{"compound": "an adlayer of atomic C on Mo(111)", "system": "1.2 nm² cell", "method": "rev-vdW-DF2", "remark": "the surface itself rearranges", "work function at a coverage of 5.8 per nm² [eV]": 4.44, "Δq_Bader per adsorbate (mean, negative for electron gain) at 5.8 nm⁻² [e]": -1.27, "work function at a coverage of 7.5 per nm² [eV]": 4.58, "Δq_Bader per adsorbate (mean, negative for electron gain) at 7.5 nm⁻² [e]": -1.24, "work function at a coverage of 8.3 per nm² [eV]": 4.49, "Δq_Bader per adsorbate (mean, negative for electron gain) at 8.3 nm⁻² [e]": -1.25}
{"compound": "adsorbed CH₃ on the Al/Rh-terminated (110) surface of RhAl", "system": "cell cross-section 1.01 nm^2", "method": "rev-vdW-DF2", "remark": "a forced packing, past saturation", "work function at a coverage of 11.9 per nm² [eV]": 4.07, "Δq_Bader per adsorbate (mean, negative for electron gain) at 11.9 nm⁻² [e]": -0.33}
{"compound": "Cp/Si-terminated NbSi₂(101̄2)", "system": "cell cross-section 1.53 nm^2", "method": "rev-vdW-DF2", "work function at a coverage of 4.6 per nm² [eV]": 4.17, "Δq_Bader per adsorbate (mean, negative for electron gain) at 4.6 nm⁻² [e]": -0.78}
{"compound": "adlayer of tmm on Al-terminated RuAl(100)", "system": "1.07 nm² cell, tmm: trimethylenemethane", "method": "rev-vdW-DF2", "work function at a coverage of 3.7 per nm² [eV]": 4.08, "Δq_Bader per adsorbate (mean, negative for electron gain) at 3.7 nm⁻² [e]": -1.51}
{"compound": "BH on Ir(111)", "system": "cell cross-section 1.03 nm^2", "method": "rev-vdW-DF2", "work function at a coverage of 15.5 per nm² [eV]": 5.60, "Δq_Bader per adsorbate (mean, negative for electron gain) at 15.5 nm⁻² [e]": 0.37, "work function at a coverage of 17.4 per nm² [eV]": 5.07, "Δq_Bader per adsorbate (mean, negative for electron gain) at 17.4 nm⁻² [e]": 0.32, "work function at a coverage of 21.3 per nm² [eV]": 5.07, "Δq_Bader per adsorbate (mean, negative for electron gain) at 21.3 nm⁻² [e]": 0.21}
{"compound": "initially clean Cu(100) after adsorption of 1.0 Cl atoms per nm²", "system": "1.01 nm^2 surface supercell", "method": "rev-vdW-DF2//r²SCAN+rVV10", "remark": "r2SCAN+rVV10 missed its lab check on level shifts", "work function Φ [eV]": 4.84, "ΔΦ relative to the unmodified surface [eV]": 0.09}
{"compound": "initially bare TiN(100), after adsorbing 16.8 O per nm²", "system": "0.71 nm² cell", "method": "r²SCAN+rVV10", "remark": "a rebuilt layer, which a real surface needn't reach; the slab may be too thin", "work function Φ [eV]": 4.55, "ΔΦ relative to the unmodified surface [eV]": 1.75}
{"compound": "initially bare CoSi2(111), ending in a Si-Co-Si trilayer, after adsorbing 16.4 F per nm²", "system": "1.10 nm^2 surface supercell", "method": "r²SCAN+rVV10", "remark": "a rebuilt layer, which a real surface needn't reach; r2SCAN+rVV10's magnetism here may be an artefact", "work function Φ [eV]": 6.57, "ΔΦ relative to the unmodified surface [eV]": 1.23}
{"compound": "Ru", "space_group": "P63/mmc", "system": "free-standing 1.07 nm thick (0001) film, 5 atomic layers, with 7.9 N atoms/nm² adsorbed in an ordered layer on the top face", "method": "PBEsol on rescaled r²SCAN geometries", "remark": "this method missed its lab check on elements' work functions", "WF (avg. of top and bottom faces) [eV]": 5.53}
{"compound": "initially bare Pt(111), after adsorbing 15.0 Br per nm²", "system": "0.80 nm² cell", "method": "RPBE//r²SCAN+rVV10", "remark": "a rebuilt layer, which a real surface needn't reach; r2SCAN+rVV10 missed its lab check on level shifts; r2SCAN+rVV10's magnetism here may be an artefact", "work function Φ [eV]": 6.04, "ΔΦ relative to the unmodified surface [eV]": 0.54}
{"compound": "N,N'-dimethylacetamidinate adlayer on the (111) surface of rhodium", "system": "1.01 nm² cell, Me-amd: N,N'-dimethylacetamidinate", "method": "rev-vdW-DF2", "work function at a coverage of 1.0 per nm² [eV]": 4.06, "Δq_Bader per adsorbate (mean, negative for electron gain) at 1.0 nm⁻² [e]": -0.23, "work function at a coverage of 2.0 per nm² [eV]": 3.36, "Δq_Bader per adsorbate (mean, negative for electron gain) at 2.0 nm⁻² [e]": -0.32, "work function at a coverage of 3.0 per nm² [eV]": 2.85, "Δq_Bader per adsorbate (mean, negative for electron gain) at 3.0 nm⁻² [e]": -0.36}
{"compound": "pseudomorphic Nb on bare TaC(100)", "system": "3 monolayers", "method": "r²SCAN+rVV10", "Φ [eV]": 3.85, "shortest adlayer–C(substrate) interatomic distance, first adlayer [Å]": 2.17, "first-layer Bader charge per atom [e]": 0.42, "absolute value of the Hirshfeld-projected spin moment per atom, top layer [μB]": 0.00, "surface-layer d-band centre with respect to the Fermi level [eV]": 0.64}
{"compound": "an adlayer of atomic Cl on Si-terminated hexagonal MoSi2(10-11)", "system": "1.07 nm² cell", "method": "rev-vdW-DF2", "remark": "the surface itself rearranges", "work function at a coverage of 5.6 per nm² [eV]": 5.46, "Δq_Bader per adsorbate (mean, negative for electron gain) at 5.6 nm⁻² [e]": -0.69, "work function at a coverage of 7.5 per nm² [eV]": 5.46, "Δq_Bader per adsorbate (mean, negative for electron gain) at 7.5 nm⁻² [e]": -0.68, "work function at a coverage of 9.4 per nm² [eV]": 5.36, "Δq_Bader per adsorbate (mean, negative for electron gain) at 9.4 nm⁻² [e]": -0.69}
{"compound": "adsorption layer of SiCl on the (021) facet of TiSi₂ (C49 phase, silicon termination, cell edges a < c < b)", "system": "cell cross-section 1.36 nm^2", "method": "rev-vdW-DF2", "work function at a coverage of 8.8 per nm² [eV]": 5.41, "Δq_Bader per adsorbate (mean, negative for electron gain) at 8.8 nm⁻² [e]": -0.16, "work function at a coverage of 11.1 per nm² [eV]": 5.74, "Δq_Bader per adsorbate (mean, negative for electron gain) at 11.1 nm⁻² [e]": -0.06}
{"compound": "initially clean Al(110) after adsorption of 8.9 Cl atoms per nm²", "system": "0.90 nm^2 surface supercell", "method": "r²SCAN+rVV10", "remark": "a rebuilt layer, which a real surface needn't reach; this method missed its lab check on level shifts", "work function Φ [eV]": 5.32, "ΔΦ relative to the unmodified surface [eV]": 1.14}
{"compound": "overlayer of SiH₃ species on the NiSi(010) slab terminated by both Ni and Si atoms (bulk axes b < a < c)", "system": "cell cross-section 1.16 nm^2", "method": "rev-vdW-DF2", "work function at a coverage of 6.9 per nm² [eV]": 4.43, "Δq_Bader per adsorbate (mean, negative for electron gain) at 6.9 nm⁻² [e]": -0.13}